First-principles data

Compound, System, Theory, Remark, Result
defect complex of N_O and H near the interface of amorphous Al₂O₃ on amorphous InGaZn₄O₇, 6.4 Å into the amorphous InGaZn4O7 from interface 1, HSE06 hybrid DFT, one site in one model; includes a wider rearrangement of the stack; not checked against measurements, binding energy (positive if bound) relative to a free H atom (charge +4 before and after) 3.65 eV; binding energy (positive if bound) relative to a free H atom (charge +3 before and after) 3.97 eV
substitutional carbon on the oxygen site with additional hydrogen in the vicinity of the amorphous Al₂O₃/bixbyite In₂O₃(001) interface, 0.4 Å into the amorphous Al2O3 from interface 1, HSE06 hybrid DFT, one site in one model; the defect moves or rebonds away from this site; the passivant doesn't stay bonded at the defect; a nearby site is lower; a lower state of another sort isn't counted; includes a wider rearrangement of the stack; an unsure charge correction; its depth differs with its charge; not checked against measurements, binding energy (positive if bound) relative to a free H atom (Fermi level at the VBM of bixbyite In2O3) 5.34 eV; binding energy (positive if bound) relative to a free H atom (Fermi level at mid-gap of bixbyite In2O3) 4.04 eV
defect complex of N_O and H near the interface of amorphous Al₂O₃ on amorphous InGaZnO₄, 2.5 Å into the amorphous InGaZnO4 from interface 1, r2SCAN meta-GGA, one site in one model; includes a wider rearrangement of the stack; the passivant doesn't stay bonded at the defect; an unsure charge correction; not checked against measurements, binding energy (positive if bound) relative to a free H atom (charge +4 before and after) 2.78 eV; binding energy (positive if bound) relative to a free H atom (Fermi level at the VBM of amorphous InGaZnO4) 4.51 eV
W on Ga's site with added H near the interface of amorphous SiO2 on β-Ga2O3(-201), 2.6 Å into the β-Ga2O3 from interface 1, HSE06 hybrid DFT, one site in one model; includes a wider rearrangement of the stack; its depth differs with its charge; not checked against measurements, binding energy (positive if bound) relative to a free H atom (charge +1 before and after) 2.08 eV
P on Si's site with added H near the interface of HfO2/SiO2 on Si(001), "2.1 Å into the Si from interface 1, the upper (001) face of Si against SiO2", HSE06 hybrid DFT, one site in one model; includes a wider rearrangement of the stack; not checked against measurements, binding energy (positive if bound) relative to a free H atom (charge +1 before and after) 0.87 eV; binding energy (positive if bound) relative to a free H atom (charge 0 before and after) 3.02 eV; binding energy (positive if bound) relative to a free H atom (Fermi level at the VBM of Si) 2.37 eV; binding energy (positive if bound) relative to a free H atom (Fermi level at mid-gap of Si) 2.93 eV; binding energy (positive if bound) relative to a free H atom (Fermi level at the CBM of Si) 3.02 eV
O vacancy with added H near the amorphous HfO₂/amorphous SiO₂ interface, 1.5 Å into the amorphous SiO2 from interface 1, r2SCAN meta-GGA, one site in one model; not checked against measurements, binding energy (positive if bound) relative to a free H atom (charge +1 before and after) 4.06 eV; binding energy (positive if bound) relative to a free H atom (charge 0 before and after) 2.34 eV; binding energy (positive if bound) relative to a free H atom (Fermi level at mid-gap of amorphous HfO2) 3.22 eV
N on C's site with added H near the interface of nitrided SiO2 on the polar faces of 4H-SiC, "3.8 Å into the 4H-SiC from interface 1, the Si face, (0001), of 4H-SiC against nitrided SiO2", r2SCAN meta-GGA, one site in one model; its depth differs with its charge; not checked against measurements, binding energy (positive if bound) relative to a free H atom (charge +1 before and after) -0.15 eV; binding energy (positive if bound) relative to a free H atom (Fermi level at the VBM of 4H-SiC) 1.03 eV
Si dangling bond with three N back-bonds plus an added H atom near the interface between Si₃N₄ and the polar faces of GaN, "1.0 Å into the amorphous Si3N4 from interface 2, the N face, (000-1), of GaN against Si3N4", r2SCAN meta-GGA, one site in one model; a lower structure may be missing; a form with H as a separate proton is probably lower; not checked against measurements, binding energy (positive if bound) relative to a free H atom (charge 0 before and after) 3.97 eV; binding energy (positive if bound) relative to a free H atom (Fermi level at the VBM of GaN) 1.60 eV; binding energy (positive if bound) relative to a free H atom (Fermi level at mid-gap of GaN) 2.78 eV
N_Si–H complex near the Si(001)/Si₂N₂O interface, 3.9 Å into the Si from interface 1, r2SCAN meta-GGA, one site in one model; includes a wider rearrangement of the stack; not checked against measurements, binding energy (positive if bound) relative to a free H atom (charge 0 before and after) 3.82 eV; binding energy (positive if bound) relative to a free H atom (Fermi level at the CBM of Si) 3.59 eV
B on Si's site with added H near the interface of pseudomorphic Si0.75Ge0.25 on Si(001), 3.4 Å into the Si from interface 1, HISS, one site in one model; the passivant doesn't stay bonded at the defect; not checked against measurements, binding energy (positive if bound) relative to a free H atom (charge -1 before and after) 0.18 eV
Si on As's site with added H near the interface of Al2O3 on As-terminated In0.5Ga0.5As(001), "3.8 Å into the In0.5Ga0.5As from interface 1, the upper As-terminated (001) face of In0.5Ga0.5As against Al2O3", HSE06 hybrid DFT, one site in one model; not checked against measurements, binding energy (positive if bound) relative to a free H atom (Fermi level at the VBM of In0.5Ga0.5As) 2.61 eV; binding energy (positive if bound) relative to a free H atom (Fermi level at mid-gap of In0.5Ga0.5As) 2.35 eV; binding energy (positive if bound) relative to a free H atom (Fermi level at the CBM of In0.5Ga0.5As) 2.09 eV
defect complex of N_O and H near the interface of amorphous HfO₂ on amorphous In₂O₃, 5.5 Å into the amorphous In2O3 from interface 1, HSE06 hybrid DFT, one site in one model; includes a wider rearrangement of the stack; an unsure charge correction; the passivant doesn't stay bonded at the defect; not checked against measurements, binding energy (positive if bound) relative to a free H atom (charge +4 before and after) 2.22 eV; binding energy (positive if bound) relative to a free H atom (Fermi level at the VBM of amorphous In2O3) 5.99 eV; binding energy (positive if bound) relative to a free H atom (Fermi level at mid-gap of amorphous In2O3) 4.97 eV; binding energy (positive if bound) relative to a free H atom (Fermi level at the CBM of amorphous In2O3) 3.95 eV
O dangling bond (backed by one Si) with added H near the interface of amorphous SiO2 on monolayer MoS2, 0.7 Å into the amorphous SiO2 from interface 2, HISS, one site in one model; includes a wider rearrangement of the stack; a lower structure may be missing; the same calculation in HSE06 missed its lab check, binding energy (positive if bound) relative to a free H atom (Fermi level at mid-gap of monolayer MoS2) 4.88 eV; binding energy (positive if bound) relative to a free H atom (Fermi level at the CBM of monolayer MoS2) 3.80 eV
an N vacancy with added H near the interface of Al2O3 on GaN(0001), "0.9 Å into the GaN from interface 2, the N face, (000-1), of GaN against Al2O3", HSE06 hybrid DFT, one site in one model; includes a wider rearrangement of the stack; not checked against measurements, binding energy (positive if bound) relative to a free H atom (charge +1 before and after) 0.92 eV; binding energy (positive if bound) relative to a free H atom (Fermi level at the CBM of GaN) 1.75 eV
an O vacancy with added H near the interface of amorphous SiO2 on amorphous InGaZnO4, 3.1 Å into the amorphous InGaZnO4 from interface 2, HISS, one site in one model; a lower structure may be missing; the passivant doesn't stay bonded at the defect; its depth differs with its charge; not checked against measurements, binding energy (positive if bound) relative to a free H atom (charge +2 before and after) 2.56 eV
near-interface V_O–H complex for SiO₂ on Si₀.₇₅Ge₀.₂₅(001) pseudomorphically strained to Si, 0.4 Å into the amorphous SiO2 from interface 1, HSE06 hybrid DFT, one site in one model; not checked against measurements, binding energy (positive if bound) relative to a free H atom (charge +1 before and after) 4.53 eV; binding energy (positive if bound) relative to a free H atom (Fermi level at the VBM of Si0.75Ge0.25) 1.77 eV
O vacancy plus H close to the interface between orthorhombic-phase Hf₀.₅Zr₀.₅O₂(100) and amorphous Al₂O₃, 0.0 Å into the amorphous Al2O3 from interface 1, HSE06 hybrid DFT, one site in one model; not checked against measurements, binding energy (positive if bound) relative to a free H atom (charge +1 before and after) 3.51 eV; binding energy (positive if bound) relative to a free H atom (charge 0 before and after) 2.87 eV; binding energy (positive if bound) relative to a free H atom (charge -1 before and after) 3.14 eV; binding energy (positive if bound) relative to a free H atom (Fermi level at the CBM of orthorhombic Hf0.5Zr0.5O2) 3.14 eV
an O vacancy with added H near the interface of amorphous Al2O3 on amorphous SiO2, 2.1 Å into the amorphous Al2O3 from interface 1, r2SCAN meta-GGA, one site in one model; an unsure charge correction; a lower structure may be missing; not checked against measurements, binding energy (positive if bound) relative to a free H atom (Fermi level at mid-gap of amorphous Al2O3) 2.67 eV